DFT results

When a neutral cadmium antisite on the zinc site (site 3 of 3) in Zn3HgCd3S7 (space group R3m, rhombohedral) (42-atom cell, from the pure elements) is calculated with HSE06 (remark: doubtful: it includes the strain energy of another functional's geometry), the defect formation energy is 0.29 eV.

We ran r2SCAN on a neutral P vacancy in Ba2AuP (space group R-3m) (28-atom cell, from the pure elements) (remark: doubtful) and found that its defect formation energy is 2.39 eV.

When a neutral vacant sulfur site (site 3 of 3) in Mo2S3Te (space group P2/m, monoclinic) (24-atom cell, from the pure elements) is calculated with rVV10, the defect formation energy is 3.03 eV.

We ran LDA on a neutral C interstitial in VW2Si6 (space group C222) (36-atom cell, from the pure elements) (remark: doubtful: it includes the strain energy of another functional's geometry) and found that its defect formation energy is 4.03 eV.

We ran r2SCAN+SOC on a neutral vacant strontium site (14-fold site) in SnIn5Sr3Ba2 (space group P-6m2, hexagonal) (33-atom cell, from the pure elements) (remark: doubtful: it includes the strain energy of another functional's geometry) and found that its defect formation energy is 1.19 eV.

When a neutral B vacancy (site 1 of 3) in BaYB12 (space group P4/mmm) (28-atom cell, from the pure elements) is calculated with WC (remark: doubtful: it includes the strain energy of another functional's geometry), the defect formation energy is 4.34 eV.

We ran PET-OMat-S (machine-learned potential) on a neutral tellurium antisite on the cadmium site (site 4 of 4) in Zn4Cd4S7Te (space group Pm, monoclinic) (32-atom cell, from the pure elements) and found that its defect formation energy is 2.87 eV.

When a neutral native germanium interstitial in SnGe3Si6 (space group I-4m2, tetragonal) (30-atom cell, from the pure elements) is calculated with HSE06 (remark: doubtful: it includes the strain energy of another functional's geometry), the defect formation energy is 4.09 eV.

We ran SCAN on a neutral gallium antisite on the antimony site (site 5 of 6) in AlGa4InSb6 (space group Pm, monoclinic) (24-atom cell, from the pure elements) (remark: doubtful: it includes the strain energy of another functional's geometry) and found that its defect formation energy is 1.11 eV.

When a neutral vacant nitrogen site (site 2 of 4) in Al3Ga2N4P (space group R3m, rhombohedral) (30-atom cell, from the pure elements) is calculated with HSE06 (remark: doubtful: it includes the strain energy of another functional's geometry), the defect formation energy is 3.41 eV.

We ran HSE06 on a neutral native hydrogen interstitial in MgBaAsH (space group P4/nmm, tetragonal) (32-atom cell, from the pure elements) (remark: doubtful: it includes the strain energy of another functional's geometry) and found that its defect formation energy is 1.40 eV.

When a neutral native oxygen interstitial in SnSiO3 (space group R-3, rhombohedral) (30-atom cell, from the pure elements) is calculated with PBEsol, the defect formation energy is -0.88 eV.

We ran PBEsol on a neutral gallium antisite on the lanthanum site in Al7GaLa2 (space group P-4m2, tetragonal) (30-atom cell, from the pure elements) and found that its defect formation energy is 3.04 eV.

We ran r2SCAN+SOC on a neutral vacant gallium site in GaCuPt2 (space group P4/mmm, tetragonal) (32-atom cell, from the pure elements) (remark: doubtful: it includes the strain energy of another functional's geometry) and found that its defect formation energy is 2.40 eV.

We ran HSE06 on a neutral S-on-Cu antisite in KCuS (space group P63/mmc) (24-atom cell, from the pure elements) (remark: doubtful: it includes the strain energy of another functional's geometry) and found that its defect formation energy is 1.85 eV.

We ran r2SCAN+SOC on a neutral Pd vacancy (next to 5 Ga, 2 Ge and 6 Pd) in Pd4Ga3Ge (space group R3) (32-atom cell, from the pure elements) (remark: doubtful: it includes the strain energy of another functional's geometry) and found that its defect formation energy is 1.46 eV.

We ran optB86b-vdW on a neutral vacant cobalt site in filled skutterudite SnCo4Sb12 (34-atom cell, from the pure elements) (remark: doubtful: it includes the strain energy of another functional's geometry) and found that its defect formation energy is 1.57 eV.

When a neutral vacant oxygen site (3-fold site) in InAgSeO5 (space group C2/c, monoclinic) (32-atom cell, from the pure elements) is calculated with PBEsol, the defect formation energy is 2.39 eV.

We ran HSE06 on a neutral astatine antisite on the potassium site (site 2 of 2) in NaK4At5 (space group R-3m, rhombohedral) (30-atom cell, from the pure elements) (remark: doubtful: it includes the strain energy of another functional's geometry) and found that its defect formation energy is 3.63 eV.

We ran HSE06+D3(BJ) on a neutral selenium antisite on the tin site (next to 6 S) in Sn2Hf2S7Se (space group Pm, monoclinic) (24-atom cell, from the pure elements) (remark: doubtful: it includes the strain energy of another functional's geometry) and found that its defect formation energy is 2.57 eV.

When a neutral vacant cobalt site in Co2Rh (space group Fd-3m, cubic) (24-atom cell, Co-rich) is calculated with MACE-MPA-0 (machine-learned potential), the defect formation energy is 0.82 eV.

We ran SevenNet-l3i5 (machine-learned potential) on a neutral vacant iron site (site 4 of 4) in Al3Fe8Nb (space group P3m1, trigonal) (36-atom cell, from the pure elements) and found that its defect formation energy is 1.06 eV.

We ran MACE-MPA-0 (machine-learned potential) on a neutral W vacancy in TaWSe3Te (space group Imm2) (24-atom cell, from the pure elements) (remark: doubtful: it includes the strain energy of another functional's geometry) and found that its defect formation energy is 2.21 eV.

When a neutral vacant scandium site (site 1 of 2) in In3Sc5N8 (space group Pmmm, orthorhombic) (32-atom cell, from the pure elements) is calculated with r2SCAN+SOC (remark: doubtful: it includes the strain energy of another functional's geometry), the defect formation energy is 9.77 eV.

We ran HSE06 on a neutral scandium antisite on the rhodium site (next to 6 Ga, 6 Rh and 2 Sc) in Ga3Rh4Sc (space group Pmmm, orthorhombic) (32-atom cell, from the pure elements) (remark: doubtful: it includes the strain energy of another functional's geometry) and found that its defect formation energy is 1.94 eV.

When a neutral O vacancy in Ti3IrO (space group I4/mcm) (30-atom cell, from the pure elements) is calculated with r2SCAN+D3(BJ)-ATM, the defect formation energy is 6.11 eV.

We ran r2SCAN on a neutral calcium antisite on the platinum site (next to 6 Ca and 3 Ge) in PtCaGe (space group P31m, trigonal) (27-atom cell, from the pure elements) and found that its defect formation energy is 3.14 eV.

When a neutral vacant manganese site in MnRb2F5 (space group P4/mmm, tetragonal) (32-atom cell, from the pure elements) is calculated with PBEsol, the defect formation energy is 6.60 eV.

When a neutral Al vacancy (site 1 of 2) in Ga4Al3Sb7 (space group P1) (28-atom cell, from the pure elements) is calculated with r2SCAN, the defect formation energy is 2.78 eV.

When a neutral vacant niobium site in Nb2CP (space group P63/mmc, hexagonal) (32-atom cell, from the pure elements) is calculated with r2SCAN, the defect formation energy is 3.70 eV.

When a neutral vacant zirconium site (site 2 of 2) in WTa2Zr2C5 (space group Cm, monoclinic) (30-atom cell, from the pure elements) is calculated with PET-MAD-S 1.6 (machine-learned potential), the defect formation energy is 6.27 eV.

When a neutral vacant gold site (site 1 of 2) in CuAu3Ba2 (space group Fmmm, orthorhombic) (36-atom cell, from the pure elements) is calculated with PET-OMAD-S (machine-learned potential), the defect formation energy is 1.09 eV.